Calculated properties

compound & symmetry & case & experiment & method & remark & result \\
\hline
the reaction cyclo[CH(SiH)CHCHCHCH]* → cyclo[CH(Si)CHCHCHCH]* + H* on Si-terminated Mo3Si(110) & - & - & - & rev-vdW-DF2 & not checked against measurements & reaction energy for separately adsorbed reactants and products 0.23 eV \\
α-quartz SiO$_2$ & P3$_2$21, no. 154 & point defect $\mathrm{N_{O}}$, defect charge -1, C1 point symmetry & - & PBEsol at r²SCAN's lattice & - & average distance between the defect N atom and 2 neighboring Si atoms 1.625 Å \\
the gas-phase dissociative electron attachment e⁻ + WF5(OH) → WF4(OH) + F⁻ & - & - & - & B2GP-PLYP-D3(BJ)//ωB97X-D3(BJ) & not checked against measurements & thermodynamic threshold (T = 0 K) 1.47 eV \\
WSi2 & I4/mmm & free-standing 0.39 nm thick (001) film, 3 atomic layers, both faces Si-terminated and cut 1.29 Å above the next W layer, 300 K, current along [010] & - & r2SCAN & not checked against measurements; a lower magnetic state may have been missed & ballistic-limit G/W 7.49 G₀/nm; ballistic conductance per unit cross-sectional area 1.49 ×10¹⁵ S/m²; ballistic conductance per unit area normalised by its bulk value 11.6; relative conductivity σ/σ$_{bulk}$ (constant-τ approximation, same τ for both) 8.99 \\
gaseous SiMe(NH2)2 & - & name: diamido(methyl)silicon & - & binary-encounter-Bethe (BEB) theory on Hartree-Fock orbitals with an ωB97M-V threshold & not checked against measurements & total EI cross section (8 eV) 0.271 Å²; total EI cross section (10 eV) 0.660 Å²; total EI cross section (12 eV) 1.12 Å²; total EI cross section (15 eV) 2.22 Å²; total EI cross section (20 eV) 4.61 Å²; total EI cross section (30 eV) 8.12 Å² \\
a-InGaZnO$_4$ functionalized with OH at 6.9 groups/nm² & - & Cl atom (bonded to In of the surface; accepting an H bond from O) of reacted HCl (split into Cl (on In) and H (on O)), surface coverage 0.86 nm⁻² & - & r²SCAN+rVV10 & one small patch, and a learned potential made the glass; the surface is metastable, as it has a lower form; other products may be lower & interatomic distance of the Cl-In bond (adsorbate to substrate) 2.46 Å; hydrogen-bond distance to the H of the donor O–H group 2.07 Å; vertical distance above the highest heavy atom of the adsorbate-free surface 0.9 Å \\
a single Ir adatom on two layers of pseudomorphic Cu on Ir(111) & - & - & - & transition-state theory on r²SCAN+rVV10 & not checked against measurements; the adatom is metastable, as it's lower once it enters or rearranges the surface; it's partly embedded in the top layer; the program warned about an electronic state; the added element's arrangement is assumed; the prefactor is assumed, and may be tenfold off & adatom hop rate per path along the easy diffusion direction at 25 °C 54000 s⁻¹; adatom hop rate per path along the easy diffusion direction at 100 °C 2.8e+06 s⁻¹; adatom hop rate per path along the easy diffusion direction at 250 °C 2.8e+08 s⁻¹; adatom hop rate per path along the easy diffusion direction at 400 °C 3.8e+09 s⁻¹ \\
an antiparallel bilayer of SnS2 in AbC AcB stacking & - & at -4% biaxial strain, sites lettered from the bottom, anions in capitals & - & optB86b-vdW & not checked against measurements & electrostatic potential of the top vacuum region relative to the bottom one 4.3 mV; interlayer shear frequency ω$_S$ in the rigid-layer model 18.0 cm⁻¹; interlayer breathing mode frequency in the rigid-layer approximation 32.1 cm⁻¹; site-averaged interlayer electrostatic potential difference φ$_{upper}$ − φ$_{lower}$ 5.9 mV \\
aqueous conversion of C2H7O7P2⁻ (singlet, closed by a hydrogen bond from an acidic OH to another of its oxygens, protonated at alcohol O and phosphoryl O ×3) to C2H7O7P2⁻ (singlet, protonated at alcohol O and phosphoryl O ×3) & - & ligand, in any protonation state: 1-hydroxyethane-1,1-diphosphonate & - & r²SCAN-D4/SMD//B3LYP-D4 with no outer waters & not checked against measurements & standard ΔG at 25 °C 25.8 kJ/mol \\
an antiparallel bilayer of WS2 on MoS2 in AbA CbC stacking & - & sites lettered from the bottom, anions in capitals, strained to a common lattice, doped by two symmetric gates, carriers at 300 K, atoms held fixed, steps are vacuum above minus below, each extrapolated to the plane midway between the outermost atoms & - & r²SCAN+rVV10 & this method missed its lab check & out-of-plane potential step at electron sheet concentration n$_s$ = 3×10¹³ cm⁻² 305.8 mV \\
unsupported 5-cation-layer ZrO$_2$ (100) slab cleaved from the centrosymmetric orthorhombic Pbcn phase & - & indexed with a = 5.0 Å, b = 5.6 Å, c = 5.2 Å, no adsorbates & - & HSE06 on r²SCAN+rVV10 geometries & not checked against measurements & relative energy of the parent bulk polymorph, referenced to bulk monoclinic P21/c 112.1 meV per cation \\
gas-phase fragmentation of the MoHF$_5$⁻ anion to MoHF$_4$⁻ and atomic fluorine & - & - & - & ωB97M-V//ωB97X-D3(BJ) & not checked against measurements & dissociation energy at 0 K 3.89 eV \\
amorphous HfO2 with 6.7 OH per nm² & - & recoil ejection of OH from the surface, OH recoiling as a unit along the outward normal, bound to the surface by 1 O–Hf bond, its O initially 0.54 Å below the uppermost atom, 1.19 nm² supercell at 0 K & - & r²SCAN+rVV10 on r²SCAN geometries & not checked against measurements; a learned potential made the glass & energy required to fully detach neutral OH without re-optimisation of either fragment 5.99 eV \\
pseudomorphic Ti on bare TaC(100) & - & 3 monolayers & - & r²SCAN+rVV10 & - & Φ 3.58 eV; d$_{min}$ between first-ML atoms and substrate C 2.10 Å; absolute Hirshfeld spin moment per atom of the top layer 0.44 Bohr magnetons; surface d-band center vs. E$_F$, top layer 1.16 eV \\
gas-phase reaction IrCl(CO)2 + NH3 → Ir(NH2)(CO)2 + HCl & - & - & - & PBE0-D3(BJ) & - & transition-state imaginary wavenumber (magnitude) 99 cm⁻¹; breaking N-H bond length in the transition state 1.844 Å; breaking Ir-Cl bond length in the transition state 3.296 Å; d$_{TS}$(Cl-H), forming bond 1.328 Å; d$_{TS}$(Ir-N), forming bond 1.950 Å \\
net reaction RuO$_4$(gas) + 4 CH$_3$OH(gas) → Ru(solid) + 4 HCHO(gas) + 4 H$_2$O(gas) & - & - & - & r²SCAN+rVV10//rev-vdW-DF2 & this method missed its lab check, putting depositions too far uphill & reaction energy (electronic) -1.86 eV; reaction free energy at 200 °C with each gas at 1 bar -4.33 eV; reaction free energy at 300 °C with each gas at 1 bar -4.77 eV; reaction free energy at 400 °C with each gas at 1 bar -5.21 eV \\
nitrided SiO2 on the polar faces of 4H-SiC & - & C atom (bonded to 4 Si at 1.74 to 1.85 Å; 2.2 Å from the defect's centre; 1.8 Å into the 4H-SiC from the interface at the Si face (0001) of 4H-SiC) at a C dangling bond (backed by three Si, a C adatom over a second-layer C) (charge 0; spin moment 1 μB; 0.4 Å into the amorphous SiO2 from the interface at the Si face (0001) of 4H-SiC) in a stack & - & HSE06 & one small model of the interface & C IAO charge (ground state) -1.08 e \\
fluorite-type CoSi2 & Fm-3m & - & formation enthalpy -24.6 kcal/mol (298 K) & r²SCAN+rVV10//rev-vdW-DF2 in VASP & - & ΔH$_f$ -0.42 eV/atom \\
InGaZnO4 (R3m) with W on 11.1% of the In sites (1.4×10²¹ cm⁻³) & - & crystal with Ga and Zn in separate layers, periodic array of neutral dopants, at the undoped r2SCAN lattice, site symmetry m, no spin-orbit coupling & - & r2SCAN & the same calculation in HSE06 missed its lab check; its carriers are neither clearly free nor bound & calculated energy gap change due to doping, between the band edges of host character 0.032 eV \\
bare TiN(100) surface & - & reaction [C4H10O3Si]H* + MoO2Cl2 → [C4H10O3Si]MoOCl2(OH)* at a full inhibitor layer of butyltrihydroxysilane (bound by Si(nBu)(OH)3 → SiC4H11O3* + ½ H2; 5.6 per nm²), 1.78 nm² supercell, gas pressure 10 Pa & - & transition-state theory on r²SCAN+rVV10 & not checked against measurements; a higher saddle may lie on the way; with estimated vibrations & activation energy of the reaction from the adsorbed state, from the local Arrhenius slope at 400 °C 2.13 eV; log10(ν / s⁻¹) of the reaction out of the adsorbed state at 400 °C 10.5; log10 of the first-order rate constant for reaction of the adsorbed species, in s⁻¹, at 400 °C -5.4; log10 of the reverse rate constant in s⁻¹ at 400 °C 11.7; base-10 logarithm of the per-site forward rate in s⁻¹ at 400 °C, assuming no reverse reaction -15.8 \\
the gas-phase reaction Si(CH3)2(N(CH3)2)2 + SiF(OH)(OSiH3)2 → Si(CH3)2(N(CH3)2)(OSiF(OSiH3)2) + HN(CH3)2 & - & second reactant: a molecular model of a silanol beside a fluoride; surface modeled: silica & - & r²SCAN-D4//ωB97X-D3(BJ) & not checked against measurements & reaction enthalpy ΔH$_r$ (298 K) -82.0 kJ/mol \\
amorphous multicomponent oxide with In, Ga and Zn cations in a mole ratio of 10:1:1 & - & O atom (bonded to 4 In; 2.65 Å from the defect) at an O vacancy holding one H (charge +1; as H on metal; the missing O was bonded to 3 In; nearest metals In at 1.9 Å, In at 2.2 Å, In at 2.8 Å, In at 3.3 Å and In at 3.6 Å) & - & r2SCAN & such values missed their lab check; a learned potential made the glass & ¹⁷O quadrupolar coupling constant C_Q 2.35 MHz; quadrupolar asymmetry 0.57 \\
bare (0001)-oriented cobalt surface & - & ordered monolayer of the alkyne C6H10 (R-C≡CH → RCC* + ½ H2, R = butyl) & - & rev-vdW-DF2 & this kind of calculation missed its lab check & packing density with the lowest energy per molecule among 3.81, 4.76 and 5.44 4.76 molecules/nm² \\
gas-phase reaction Ti(nPr)4 → TiH(nPr)3 + propene & - & - & - & transition-state theory on ωB97M(2)//ωB97M-V & not checked against measurements; the saddle lies below the separated products & log10 of the HPL rate constant k∞ in s⁻¹ at 200 °C -0.4; log10 of the HPL rate constant k∞ in s⁻¹ at 300 °C 1.9; log10 of the HPL rate constant k∞ in s⁻¹ at 400 °C 3.5 \\